First-principles data

1. triclinic TiAgF6 [P-1]: DFT (r2SCAN) maximum phonon frequency 729 1/cm, highest Γ-point LO phonon wavenumber 729 1/cm, centroid of the phonon DOS 274 1/cm, Debye temperature from the first moment of the phonon density of states 525 K, largest phonon band gap 0 1/cm, energy of zero-point lattice vibrations 50.9 meV/atom
2. hexagonal KPuO5C [P63/mmc]: DFT (r2SCAN) shortest C–O distance 1.28 Å, shortest Pu–O distance 1.80 Å, shortest K–O distance 2.99 Å
3. monoclinic NbLuO4 [P2/c]: DFT (r2SCAN) (remark: without LO-TO splitting) highest optical phonon frequency at Γ 807 1/cm
4. rhombohedral NbTaLi2O6 [R3]: DFT (r2SCAN) highest polar longitudinal optical phonon frequency 902 1/cm
5. monoclinic FeSeO3F [P21/c], at a temperature of 600 K: r²SCAN+U 50% thermal conductivity accumulation frequency at 100 nm grain size 62 1/cm, 90% thermal conductivity accumulation frequency at 100 nm grain size 270 1/cm
6. PdSnS [Pca21], at 600 K: DFT (r2SCAN) median heat-carrier MFP 54 nm, median group velocity of heat-carrying phonons 2.4 km s⁻¹, median relaxation time of heat-carrying phonons 18 ps
7. Sr3AgF7 [Cmcm]: DFT (r2SCAN) maximum phonon frequency 389 1/cm, highest Γ-point LO phonon wavenumber 389 1/cm, centroid of the phonon DOS 197 1/cm, Debye temperature from the first moment of the phonon density of states 378 K, largest phonon band gap 0 1/cm, energy of zero-point lattice vibrations 36.7 meV/atom
8. monoclinic Al2BaP2 [P21/c], electrons: HSE06+SOC maximum power factor divided by relaxation time at room temperature 11 ×10¹⁰ W/(m K² s), maximum power factor divided by relaxation time at 600 K 27 ×10¹⁰ W/(m K² s), maximum power factor divided by relaxation time at 900 K 39 ×10¹⁰ W/(m K² s)